WNi4Al (space group F-43m, no. 216) by DFT-PBEsol (remark: doubtful) -> net magnetization 0.1 μ_B/atom
Ru2NiAl4 (space group R-3m) by DFT-HSE06 -> min. optical phonon freq. at Γ (imag. as negative) 93.51 1/cm